HSE06-D3(BJ)//r²SCAN+rVV10 gives H2 adsorbed on a full inhibitor layer of CF3COOH (bound by CF3COOH + OH* → C2O2F3* + H2O; 0.7 per nm²) on methylated amorphous SiO2 (a model of SiOCH), with 2.8 Si-CH3 and 1.4 OH per nm² (1.45 nm² cell) (remark: r2SCAN+rVV10 missed its lab check on layers' densities and losses; one patch of a glass that a learned potential made; the slab may have a lower form) an adsorption energy for molecular (undissociated) adsorption, negative if favorable of -0.11 eV.
HSE06-D3(BJ)//r²SCAN+rVV10 predicts that dicarbonyl(methylcyclopentadienyl)(nitrosyl)molybdenum adsorbed on a full inhibitor layer of aniline (bound by aniline + OH* → C6H6N* + H2O; 4.5 per nm²) on a-Al$_2$O$_3$ (7.2 OH/nm²) (1.11 nm² of surface per supercell) (remark: not checked against measurements; one patch of a glass that a learned potential made; the slab has a lower form) has an adsorption energy for molecular (undissociated) adsorption, negative if favorable of -0.64 eV.
RPBE//r²SCAN+rVV10 gives H2 adsorbed on a full inhibitor layer of methanesulfonic acid (bound by MeSO3H → CH3SO3* + ½ H2; 5.4 per nm²) on clean Cu(111) (1.48 nm² of surface per supercell) (remark: r2SCAN+rVV10 missed its lab check on layers' densities and losses) an adsorption energy for molecular (undissociated) adsorption, negative if favorable of 0.52 eV.
ωB97M-V//r²SCAN+rVV10 predicts that tetrakis(dimethylamido)titanium adsorbed on a full inhibitor layer of acetylacetone (enol) (bound by Hacac + NH2* → C5H7O2* + NH3; 3.4 per nm²) on amorphous Si$_3$N$_4$ surface with 4.3 NH$_2$ nm⁻² and 4.3 NH nm⁻² (1.16 nm² of surface per supercell) (remark: not checked against measurements; one patch of a glass that a learned potential made; the slab has a lower form) has an adsorption energy for molecular (undissociated) adsorption, negative if favorable of -0.82 eV.
optB88-vdW//r²SCAN+rVV10 predicts that tetrakis(dimethylamido)titanium adsorbed on a full inhibitor layer of acetic acid (bound by AcOH → C2H3O2* + ½ H2; 7.6 per nm²), less one molecule per cell, on clean Ru(0001) (1.57 nm² of surface per supercell) (remark: not checked against measurements) has an adsorption energy for molecular (undissociated) adsorption, negative if favorable of -0.76 eV.
rev-vdW-DF2//r²SCAN+rVV10 gives HfCl4 adsorbed on a full inhibitor layer of ethanol (bound by EtOH → C2H5O* + ½ H2; 6.7 per nm²) on bare TiN(100) (1.78 nm² cell) (remark: not checked against measurements) an adsorption energy for molecular (undissociated) adsorption, negative if favorable of -0.32 eV.
rev-vdW-DF2//r²SCAN+rVV10 predicts that bis(cyclopentadienyl)dimethylhafnium adsorbed on bare W(110) (1.13 nm² cell) (remark: this method missed its lab check on desorption; the adsorbed molecule has a nearly broken bond) has an adsorption energy for molecular (undissociated) adsorption, negative if favorable of -3.79 eV.
r²SCAN+rVV10 gives MoO2Cl2 adsorbed on a full inhibitor layer of aniline (bound by aniline + OH* → C6H6N* + H2O; 2.3 per nm²), less one molecule per cell, on hydroxylated m-ZrO$_2$($\bar{1}$11) slab carrying 4.5 bridging OH per nm² (1.33 nm² of surface per supercell) (remark: not checked against measurements; includes a rearrangement of the surface) an adsorption energy for molecular (undissociated) adsorption, negative if favorable of -2.16 eV.